crystal	space group	functional	result
Cu4MgGa2Al2O4(AsO4)4	P1	r²SCAN	magnetisation 0.052 T; spin polarisation at Fermi level -100 %
CsLiUCl5	C2/c	r2SCAN+U	effective density of valence states at 300 K 1e+21 per cm³; distance to the next valence band of its spin 0.00 eV
La2Ir2Zn	C2/c	r²SCAN	volume 22.2 Å³ per atom
Zr3Au2Zn9	Immm	r²SCAN	interband ε2 (0.5 eV) 76; interband ε2 (0.75 eV) 50; interband ε2 (1 eV) 40; interband ε2 (1.25 eV) 37; interband ε2 (1.5 eV) 24; interband ε2 (2 eV) 19
CoZn2Al6	P-62m	r²SCAN	net magnetic moment 0.05 μB per atom
Na2USe4	Cmmm	r2SCAN+rVV10	mean electron effective mass 3.30 electron masses
CaAl	Cmcm	r²SCAN	field gradient Vzz (Ca) 0.84 ×10²¹ V/m²; field gradient's asymmetry (Ca) 0.76; quadrupole coupling size (Ca) 0.832 MHz; highest NQR line (Ca) 0.167 MHz; field gradient Vzz (Al) 2.62 ×10²¹ V/m²; field gradient's asymmetry (Al) 0.05
NiPt3Al2	Cmmm	r²SCAN	computed band gap 0.00 eV
Ti5Rh4Cu	P4/mmm	r²SCAN	electrons per atom (filled shells, Ti 3d) 2.8; band centre from the Fermi level (filled shells, Ti 3d) -2.61 eV; electrons per atom (filled shells, Rh 4d) 8.3; band centre from the Fermi level (filled shells, Rh 4d) -3.66 eV; electrons per atom (filled shells, Cu 3d) 9.6; band centre from the Fermi level (filled shells, Cu 3d) -3.48 eV
Li4BaAs2	R-3m	r²SCAN	nearest neighbours (Li–As) 2.60 Å; nearest neighbours (Ba–As) 3.44 Å
(ClO2)RuF6	P2/c	HSE06	computed band gap 2.94 eV
CsTlMnBr4	P21/m	r2SCAN+U+rVV10	mean electron effective mass 1.00 electron masses
Sc5Ir4Pd	P4/mmm	r²SCAN	interband ε2 (0.5 eV) 74; interband ε2 (0.75 eV) 71; interband ε2 (1 eV) 49; interband ε2 (1.25 eV) 41; interband ε2 (1.5 eV) 23; interband ε2 (2 eV) 11
CsK3H4	I4/mmm	r2SCAN+rVV10	volume 24.9 Å³ per atom
SrAc2H8	Immm	r²SCAN	energy above hull 0.0 meV/atom; cohesive energy 3.18 eV/atom; density 6.13 g/cm³; formation energy with spin-orbit coupling -0.675 eV/atom
Pd2VTe6	Pnnm	r2SCAN+rVV10	net magnetic moment 0.00 μB per atom
BaPtGe3	I4mm	r²SCAN	states at the Fermi level per eV per atom of its element (Ba 5d) 0.19; states at the Fermi level per eV per atom of its element (Pt 5d) 0.22; states at the Fermi level per eV per atom of its element (Ge 4s) 0.041; states at the Fermi level per eV per atom of its element (Ge 4p) 0.30
LiSmO2	P21/c	r²SCAN	distance to the next valence band 0.17 eV
C20H14CdN16S2	P-1	r2SCAN+rVV10	field gradient Vzz (Cd) 4.17 ×10²¹ V/m²; field gradient's asymmetry (Cd) 0.92; field gradient Vzz (S) 21.1 ×10²¹ V/m²; field gradient's asymmetry (S) 0.07; quadrupole coupling size (S) 35.4 MHz; highest NQR line (S) 17.7 MHz
ScFe4Al8	I4/mmm	r²SCAN	net magnetic moment 0.51 μB per atom
Cs3AuPo	P63/m	r2SCAN+rVV10	wavelength (dip in reflectance) 670 nm; reflectance (dip in reflectance) 11 %
As2O2Cl6	P21/c	r2SCAN+rVV10	shear modulus 7.5 GPa; Young's modulus 18.4 GPa; Poisson ratio 0.23; density 2.85 g/cm³; hydrostatic bulk modulus 11.2 GPa; universal anisotropy index 0.47
La3Ni8In	R3m	r²SCAN	colour CIELAB (L*) 79; colour CIELAB (a*) 1; colour CIELAB (b*) 3; colour CIELAB (C*) 3
CoNiPd	C2/m	r²SCAN	mean Bader charge (Co) 0.30 e; mean Bader charge (Ni) 0.04 e; mean Bader charge (Pd) -0.34 e